linear response in LDA gives tetragonal Pt4Pd3Ti (space group I4/mmm, tetragonal) a largest Stoner factor of 0.65.